Task: estimate the r²SCAN result for kesterite Cu2ZnGeS4 (I-4).
Answer: lattice thermal conductivity in its best direction at 300 K by the Boltzmann equation in r2SCAN 8.29 W/(m K)

Task: estimate the r²SCAN result for corundum (Al<sub>2</sub>O<sub>3</sub>).
Answer: lattice thermal conductivity in its best direction at 300 K by the Boltzmann equation in r2SCAN 38.14 W/(m K) and rise in the lattice thermal conductivity in r2SCAN at 300 K with one isotope of each element 0.2 %

Task: estimate the r²SCAN result for half-Heusler HfNiSn (F-43m).
Answer: lattice thermal conductivity in its best direction at 300 K by the Boltzmann equation in r2SCAN 19.07 W/(m K)

Task: estimate the r²SCAN result for CsZnAuSe2 (Cmme).
Answer: lattice thermal conductivity in its best direction at 300 K by the Boltzmann equation in r2SCAN 0.92 W/(m K)

Q: What does r2SCAN+rVV10 give for orthorhombic Cd<sub>2</sub>ZnSe<sub>2</sub>S (Imm2) (temperature: 300)?
A: The lattice thermal conductivity in its best direction at 300 K by the Boltzmann equation in r2SCAN is 6.14 W/(m K), the mean lattice thermal conductivity with one isotope of each element at 300 K by the Boltzmann equation in r2SCAN is 5.83 W/(m K), the share of the heat-carrying phonons' scattering that is by four-phonon collisions at 300 K by the Boltzmann equation in r2SCAN is 25.0 %, the free path beyond which half of the heat is carried at 300 K by the Boltzmann equation in r2SCAN is 155.2 nm, the lattice thermal conductivity along a at 300 K by the Boltzmann equation in r2SCAN is 6.14 W/(m K) and the lattice thermal conductivity along b at 300 K by the Boltzmann equation in r2SCAN is 5.28 W/(m K).

Task: estimate the r²SCAN result for ZnCN2 (I-42d).
Answer: lattice thermal conductivity in its best direction at 300 K by the Boltzmann equation in r2SCAN 7.37 W/(m K)

Q: What does r²SCAN give for chalcopyrite CuAlSe<sub>2</sub> (I-42d) (temperature: 300, grain: 1)?
A: The lattice thermal conductivity in its best direction at 300 K by the Boltzmann equation in r2SCAN is 6.13 W/(m K), the mean lattice thermal conductivity with one isotope of each element at 300 K by the Boltzmann equation in r2SCAN is 5.81 W/(m K), the share of the heat-carrying phonons' scattering that is by four-phonon collisions at 300 K by the Boltzmann equation in r2SCAN is 14.1 %, the free path beyond which half of the heat is carried at 300 K by the Boltzmann equation in r2SCAN is 147.3 nm, the lattice thermal conductivity along a at 300 K by the Boltzmann equation in r2SCAN is 5.58 W/(m K) and the lattice thermal conductivity along b at 300 K by the Boltzmann equation in r2SCAN is 5.58 W/(m K).

Task: estimate the r²SCAN result for Na2Ti6O13 (C2/m).
Answer: lattice thermal conductivity in its best direction at 300 K by the Boltzmann equation in r2SCAN 2.54 W/(m K)

Q: What does r²SCAN give for BaAl2Ti2O8 (P-3)?
A: The lattice thermal conductivity in its best direction at 300 K by the Boltzmann equation in r2SCAN is 4.36 W/(m K).

Task: estimate the r²SCAN result for tetragonal Ag<sub>2</sub>BeSiTe<sub>4</sub> (I-4).
Answer: lattice thermal conductivity in its best direction at 300 K by the Boltzmann equation in r2SCAN 1.66 W/(m K)

Q: What does r²SCAN give for AgIn3P2Te2 (P-4m2)?
A: The lattice thermal conductivity in its best direction at 300 K by the Boltzmann equation in r2SCAN is 3.14 W/(m K).

Task: estimate the r²SCAN result for triclinic Cu<sub>2</sub>InAlSeS<sub>3</sub> (P1).
Answer: lattice thermal conductivity in its best direction at 300 K by the Boltzmann equation in r2SCAN 5.90 W/(m K)

Q: What does r²SCAN give for rhombohedral Y<sub>3</sub>GaS<sub>6</sub> (R3)?
A: The lattice thermal conductivity in its best direction at 300 K by the Boltzmann equation in r2SCAN is 1.44 W/(m K).

Task: estimate the r²SCAN result for monoclinic CdSb<sub>4</sub>O<sub>9</sub> (P2/c).
Answer: lattice thermal conductivity in its best direction at 300 K by the Boltzmann equation in r2SCAN 3.70 W/(m K)

Task: estimate the r²SCAN result for hexagonal K<sub>2</sub>Te<sub>2</sub> (P6<sub>3</sub>/mmc).
Answer: lattice thermal conductivity in its best direction at 300 K by the Boltzmann equation in r2SCAN 0.64 W/(m K)

Task: estimate the r²SCAN result for tetragonal AgZn<sub>2</sub>AlS<sub>4</sub> (I-42m).
Answer: lattice thermal conductivity in its best direction at 300 K by the Boltzmann equation in r2SCAN 4.69 W/(m K)